Simulation summary

Task: estimate the HSE06 result for V_O near an interface of ZrO2/SiO2/Si(001) (1.0 Å into amorphous ZrO2 from interface 3 (the second SiO2/ZrO2 interface), site bonded to 1 Si + 2 Zr) (remark: one site in one model).
Answer: M_tot (spin) for charge state 0 0.00 Bohr magnetons and shortest Si–Zr separation across the vacancy, charge state 0 3.08 Å

Q: What does HSE06 give for interstitial O atom in the vicinity of the a-HfO2/a-In3GaZn2O8 interface (layer: amorphous HfO2, distance from interface 1: 5.1 Å, bonded atoms: 3 Hf + 1 O (charge +2), 3 Hf (charge -2)) (remark: one site in one model; the defect moves or rebonds away from this site; a charge may be bound only by the small cell)?
A: The M_tot (spin) for charge state +1 is 1 Bohr magnetons, the nearest-neighbour distance of the O atom (O–Hf), q = +1 is 2.145 Å, the IAO-based partial atomic charge on O at total charge +1 is -0.65 e and the largest atomic Hirshfeld spin population, on O, charge state +1 is 0.45 Bohr magnetons.

Task: estimate the HSE06 result for O interstitial near SiO2 on polar-face 4H-SiC (interface 1 of SiO2 on Si-face 4H-SiC (0001), 4.6 Å into the 4H-SiC, coordinated by 1 C and 1 Si in charge state 0 and by 3 Si in charge state -2) (remark: one site in one model).
Answer: M_tot (spin) for charge state -2 0.00 Bohr magnetons, nearest-neighbour distance of the O atom (O–Si), q = -2 1.714 Å and IAO-based partial atomic charge on O at total charge -2 -0.97 e

Task: estimate the HSE06 result for W on Ga's site with added F near the interface of amorphous HfO2 on amorphous InGaZnO4 (2.8 Å into the amorphous InGaZnO4 from interface 1) (remark: one site in one model).
Answer: M_tot (spin) for charge state +1 1 Bohr magnetons and largest atomic Hirshfeld spin population, on W, charge state +1 0.73 Bohr magnetons

Task: estimate the HSE06 result for an adatom of Nb on free-standing monolayer 2H-WSe2 (remark: the same atoms are lower as another defect; such sites, shapes and spins missed their lab check).
Answer: M_tot (spin only, q = +2) 3 Bohr magnetons, nearest-neighbor distance of the Nb atom (to Se) in the +2 charge state 2.59 Å, z(Nb) − z(outer atomic plane), charge state q = +2 1.71 Å, atomic charge of Nb by Bader partitioning, total charge +2 1.20 e, M_tot (spin only, q = +1) 4 Bohr magnetons and nearest-neighbor distance of the Nb atom (to Se) in the +1 charge state 2.60 Å

Q: What does HSE06 give for 2 H added to a regular Si-Si bond near the interface of SiO2 on Si-strained Si0.75Ge0.25(001) (1.6 Å from interface 1 on the Si0.75Ge0.25 side) (remark: one site in one model; the defect moves or rebonds away from this site; its depth differs with its charge)?
A: The M_tot (spin) for charge state +1 is 1 Bohr magnetons and the largest atomic Hirshfeld spin population, on Ge, charge state +1 is 0.50 Bohr magnetons.

Task: estimate the HSE06 result for a Ge vacancy near the SiO2/strained Si0.5Ge0.5(001) interface (in-plane lattice parameter of Si) (Si0.5Ge0.5 side of interface 2, d = 9.0 Å, NN = 2 Ge + 2 Si) (remark: one site in one model).
Answer: M_tot (spin) for charge state -4 0.00 Bohr magnetons and shortest Si–Ge separation across the vacancy, charge state -4 2.60 Å

Q: What does HSE06 give for a vacancy on an O site with Cl incorporated, near the interface of Al2O3 on In0.5Ga0.5As(001) with As termination (interface 1 (upper In0.5Ga0.5As(001), As-terminated, against Al2O3) + 1.0 Å into a-Al2O3) (remark: one site in one model)?
A: The M_tot (spin) for charge state +1 is 0.00 Bohr magnetons, the nearest-neighbour distance of the Cl atom (Cl–Al), q = +1 is 2.234 Å and the IAO-based partial atomic charge on Cl at total charge +1 is -0.12 e.

Task: estimate the RPBE-D3(0) on r²SCAN+rVV10 geometries result for one O2 molecule on an unsupported monolayer of h-BN perforated by an N-centred four-atom vacancy cluster with 6 singly H-capped rim atoms (at the TS for diffusion through the layer).
Answer: total spin magnetic moment 2 Bohr magnetons

Q: What does r²SCAN+rVV10 give for one Cl atom on free-standing monolayer H-phase MoS2 with the closest cross-face pair of S vacancies (at the TS for diffusion through the layer) (remark: bonds of the sheet break open)?
A: The total spin magnetic moment is 1 Bohr magnetons, the size of the largest atomic magnetic moment antiparallel to the main moment, integrated over its PAW sphere is 0.78 Bohr magnetons and the largest local magnetic moment (magnitude, within the PAW sphere) is 0.82 Bohr magnetons.

Q: What does HSE06 give for a substitutional Se on the site of a threefold N with two Al and one Ga neighbours, near the SiO2/polar Al0.25Ga0.75N interface (1.0 Å from the SiO2/N-face Al0.25Ga0.75N(000-1) interface (interface 2), on the Al0.25Ga0.75N side) (remark: one site in one model)?
A: The M_tot (spin) for charge state 0 is 0.00 Bohr magnetons, the nearest-neighbour distance of the Se atom (Se–Ga), q = 0 is 2.319 Å and the IAO-based partial atomic charge on Se at total charge 0 is -0.11 e.

Q: What does HSE06 give for a Si vacancy containing 4 extra H near the interface of an amorphous SiO2 film on amorphous InGaZnO4 (in the amorphous SiO2, 1.8 Å away from interface 1) (remark: one site in one model)?
A: The M_tot (spin) for charge state +2 is 0.00 Bohr magnetons.

Q: What does HSE06 give for O interstitial near SiO2/Si(001) with 1.5% biaxial compression (0.1 Å into the Si from interface 1, bonded to 2 Si at charge 0, bonded to 2 Si at charge -2) (remark: one site in one model; its rebonding leaves an atom further out short of a bond)?
A: The M_tot (spin) for charge state -1 is 1 Bohr magnetons, the nearest-neighbour distance of the O atom (O–Si), q = -1 is 1.610 Å, the IAO-based partial atomic charge on O at total charge -1 is -0.92 e and the largest atomic Hirshfeld spin population, on Si, charge state -1 is 0.49 Bohr magnetons.

Task: estimate the HSE06 result for O-deficient site (V_O) with 2 H added, close to the a-HfO2/a-InGa3Zn2O8 interface (in the amorphous InGa3Zn2O8, 0.7 Å away from interface 1) (remark: one site in one model; the passivant doesn't stay bonded at the defect).
Answer: M_tot (spin) for charge state +3 1 Bohr magnetons and largest atomic Hirshfeld spin population, on Ga, charge state +3 0.34 Bohr magnetons

Task: estimate the HSE06 result for a threefold-coordinated Si atom with one dangling bond and three N neighbours, near the interface between Si3N4 and GaN(1-100) (in the amorphous Si3N4, 5.0 Å away from interface 2) (remark: one site in one model).
Answer: M_tot (spin) for charge state 0 1 Bohr magnetons, nearest-neighbour distance of the Si atom (Si–N), q = 0 1.745 Å, IAO-based partial atomic charge on Si at total charge 0 1.04 e and largest atomic Hirshfeld spin population, on Si, charge state 0 0.52 Bohr magnetons

Q: What does HSE06+D3(BJ) give for H_i near the a-HfO2/1L-WS2 interface (at a depth of 0.4 Å inside the single-layer WS2 measured from interface 1, with 1 O bond(s) in the +1 charge state and 1 Hf bond(s) in the -1 charge state) (remark: one site in one model)?
A: The M_tot (spin) for charge state 0 is 1 Bohr magnetons, the nearest-neighbour distance of the H atom (H–S), q = 0 is 1.415 Å, the IAO-based partial atomic charge on H at total charge 0 is 0.02 e and the largest atomic Hirshfeld spin population, on W, charge state 0 is 0.51 Bohr magnetons.